Calculated properties

r2SCAN predicts that AlZn2AuBa (I4mm) has an average QTAIM charge of Ba of 1.26 e, an average QTAIM charge of Au of -1.34 e, an average QTAIM charge of Zn of -0.29 e and an average QTAIM charge of Al of 0.65 e.

r2SCAN predicts that GaInMg2Sc2 (P-6m2) has a bulk modulus under hydrostatic loading of 65.1 GPa.

r2SCAN gives Ba3Ir2NbO9 (P63/mmc) an elastic stiffness C11 of 246 GPa, an elastic stiffness C12 of 99.2 GPa, an elastic stiffness C13 of 110 GPa, an elastic stiffness C33 of 266 GPa and an elastic stiffness C44 of 58.6 GPa.

r2SCAN gives GaZn2RhSc4 (R-3m) a real part ε1 of the complex permittivity for 633 nm light of 0.80 and an imaginary permittivity ε″ at 633 nm of 15.